With r2SCAN+rVV10, we obtain for the etch step (*Ge)(*Si)(*SiH)GeH + H(g) → (*Ge)(*Si)GeH2 + *SiH• (H• breaking the Ge-Si dimer bond, from the Ge side) on (2×1) Si$_{0.5}$Ge$_{0.5}$(100) with one hydrogen atom chemisorbed on each atom of the surface dimers (at a site with one Ge that starts bonded to H at 1.54, Si at 2.40, Si at 2.46 and Ge at 2.44 Å, whose 2.46 Å bond breaks, 1.22 nm² cell) (remark: one random arrangement of the alloy) a zero-point correction to the reaction energy (from the separated reactants to the product) of 0.16 eV.

With r2SCAN+rVV10, we obtain for the etch step (*Si)(*SiF)SiF2 + F2(g) → (*SiF)SiF3 + *SiF (F2 breaking the Si-Si back bond; once the site has reacted with 1 F2) on Si(110) with a monolayer of F (one on each outermost Si atom) (in-plane cell area of 1.25 nm²) a zero-point correction to the reaction energy (from the separated reactants to the product) of 0.07 eV.

Calculations on the etch step (*Ge)(*GeH)GeCl2 + Cl(g) → Ge-Cl-Ge, with the radical bridging the two atoms whose bond has parted (Cl• breaking the Ge-Ge chain bond; once the site has reacted with 1 HCl) on Ge(110) covered by 1 ML H (one per top Ge atom) (cell area 1.36 nm²) with r2SCAN+rVV10 (remark: other bonds change too; without the halogen atom's spin-orbit coupling) yield a zero-point correction to the reaction energy (from the separated reactants to the product) of 0.01 eV.

With r2SCAN+rVV10, we obtain for the reaction O-ZnEt* + H2O → O-Zn(OH)* + C2H6 (co-reactant's ligand exchange; following O-H* + ZnEt2 → O-ZnEt* + C2H6; the grafted Zn is bonded to one O and one OH of the surface) on rutile SnO$_{2}$(110), hydroxylated with 4.7 terminal OH/nm² and 4.7 bridging OH/nm² (surface supercell of 1.29 nm²) (remark: other bonds change too; sensitive to the slab's thickness) a zero-point correction to the reaction energy (from the separated reactants to the separated products) of 0.14 eV.

With r2SCAN+rVV10, we obtain for the reaction O-SiH(NMe2)2* + OH → O-SiH(NMe2)(NMeCH2)* + H2O (hydrogen abstraction by a radical; following O-H* + SiH(NMe2)3 → O-SiH(NMe2)2* + HNMe2; the grafted Si is bonded to one O of the surface) on OH-terminated α-cristobalite SiO$_{2}$(101) with 4.9 OH nm⁻² as single silanols (simulation cell of area 1.63 nm²) a zero-point correction to the reaction energy (from the separated reactants to the separated products) of -0.05 eV.

With r2SCAN+rVV10, we obtain for the ligand transfer F* + Ga(CH3)3 → CH3* + GaF(CH3)2, which hands CH3 to a top La atom (originally bonded to 9 F) on LaF3(0001) (1.33 nm² cell) (remark: the ligand ends on another atom) a zero-point correction to the reaction energy (from the separated reactants to the separated products) of -0.02 eV.

With r2SCAN+rVV10, we obtain for the etch step *MgCl + HCl(g) → *MgCl-Cl + H (on 1 O) (HCl splitting its H-Cl bond; once the site has reacted with 1 HCl) on unpassivated MgO(100) surface (in-plane cell area of 1.41 nm²) (remark: other bonds change too) a zero-point correction to the reaction energy (from the separated reactants to the product) of 0.12 eV.

Calculations on the reaction Al-O + HCl → Al-Cl + H-O of one molecule with one Al-O bond in a-Zr$_{2}$Al$_{2}$O$_{7}$ (single typical site, bond length 1.81 Å, target Al coordination: 5 O, leaving O coordination: 1 Al and 2 Zr, angles to the bond at O: 101°, 125°) with r2SCAN+rVV10 (remark: a learned potential made the glass; other bonds change too; the molecule falls apart with no barrier; the attacked bond doesn't fully break) yield a zero-point correction to the reaction energy (from the free gas and the empty glass) of 0.19 eV.

Calculations on the reaction Zn-O + HBr → Zn-Br + H-O of one molecule with one Zn-O bond in a-InGaZnO$_{4}$ (for one 1.92 Å bond chosen for a low-energy transition state, attacked Zn bonded to 4 O, leaving O bonded to 2 Ga and 1 Zn at 122° and 123° to that bond) with r2SCAN+rVV10 (remark: a learned potential made the glass; other bonds change too; the molecule falls apart with no barrier; the attacked bond doesn't fully break; includes a lasting rearrangement of the glass) yield a zero-point correction to the reaction energy (from the free gas and the empty glass) of 0.13 eV.

With r2SCAN+rVV10, we obtain for the reaction SiH3* + H* → SiH4(g) (recombinative desorption) at two neighbouring top atoms (Al-SiH3 and Al-H) on H-passivated AlN(0001), except at the reaction site (θ_H = 0.75 ML, cell area 1.00 nm²) a zero-point correction to the reaction energy (to the separated products) of -0.07 eV.

Calculations on the reaction N-H* + VCl4 → N-VCl3* + HCl (first ligand exchange) on (0001) surface of β-Si$_{3}$N$_{4}$ covered by 6.0 NH$_{2}$ and 6.0 NH per nm² (surface supercell of 1.50 nm²) with r2SCAN+rVV10 (remark: other bonds change too) yield a zero-point correction to the reaction energy (from the separated reactants to the separated products) of -0.17 eV.

Calculations on the reaction Si-H + H2 → Si-H + H2 of one molecule with one Si-H bond in hydrogenated amorphous silicon carbonitride (SiCN:H) with 21% H (modelled as Si46N32C26H28) (at one 1.49 Å bond picked as typical, with the attacked Si bonded to 1 H, 2 N and 1 C, and the leaving H to 1 Si) with r2SCAN+rVV10 (remark: the glass is a bond-switching model; this glass's gap and easiest reactions may be those of defects; an exchange, so it measures only a rearrangement of the glass) yield a zero-point correction to the reaction energy (from the free gas and the empty glass, with the by-product removed to the gas) of 0.00 eV.

Calculations on the etch step (*Cl)2(*O)2AlCl → the surface without it + AlCl3(g) (AlCl3 leaving; once the site has reacted with 3 HCl) on bare α-Al2O3(1-102) (1.22 nm² cell) with r2SCAN+rVV10 (remark: other bonds change too) yield a zero-point correction to the reaction energy (to the separated products) of -0.02 eV.

Calculations on the reaction InMe3 → InMe2* + Me* (dissociative adsorption) on clean monoclinic WO$_{3}$(001) (surface supercell of 1.08 nm²) with r2SCAN+rVV10 yield a zero-point correction to the reaction energy (from the separated reactants to the product) of 0.04 eV.

Calculations on the reaction Hf-O + H2 → Hf-H + H-O of one molecule with one Hf-O bond in a-Hf$_{2}$Si$_{2}$O$_{5}$N$_{2}$ (for a single Hf–O bond of 2.11 Å chosen as representative, the attacked Hf having 4 O and 2 N nearest neighbours and the leaving O having 1 Si and 2 Hf, at 97° and 100° to the bond) with r2SCAN+rVV10 (remark: a learned potential made the glass; other bonds change too; the search may have missed a lower form) yield a zero-point correction to the reaction energy (from the free gas and the empty glass) of 0.28 eV.

With r2SCAN+rVV10, we obtain for the reaction Ge-Ge + HF → Ge-F + H-Ge of one molecule with one Ge-Ge bond in a-GeSe (for one 2.53 Å bond taken as typical, between an attacked Ge with 2 Se and 2 Ge nearest neighbours and a leaving Ge with 2 Se and 2 Ge at 95°, 108° and 139° to the bond) (remark: a learned potential made the glass; other bonds change too) a zero-point correction to the reaction energy (from the free gas and the empty glass) of -0.03 eV.

Calculations on the etch step (*N)(*O)2Si(NH2) + HF(g) → (*O)2SiF(NH2) + *NH (HF breaking the Si-N back bond, with a neighbouring group of the surface as the proton's relay) on NH$_{2}$/OH/NH-terminated a-Si$_{2}$N$_{2}$O (1.7, 3.4 and 3.4 groups/nm², respectively) (site: Si, initial bonds: O 1.63 Å, O 1.64 Å, N 1.71 Å, N 1.72 Å, bond broken: 1.72 Å, cell area: 1.18 nm²) with r2SCAN+rVV10 (remark: its edge-sharing tetrahedra may be unusually reactive; one patch of a glass that a learned potential made; one site of one small amorphous model; the surface is metastable, as it has a lower form) yield a zero-point correction to the reaction energy (from the separated reactants to the product) of 0.14 eV.